First-principles data

According to PBEsol ΔSCF on r²SCAN+rVV10 geometries, a surface W atom (bonded to 10 W, and to N and Hf of the adsorbate; 0.1 Å above the adsorbate-free surface's top heavy atom) beside the adsorbed product of the step Hf(NMe2)4 → Hf(NMe2)3* + NMe2* on bare (110)-oriented tungsten surface (surface coverage 0.88 nm⁻²) (remark: its lab check passed, but had no case like this; the product may have lower forms) has a W 4f7/2 core-level binding energy (CLBE, Fermi-level reference, aligned to one measured peak) of 31.33 eV and a W 4f7/2 core-level shift with respect to the substrate line of -0.06 eV.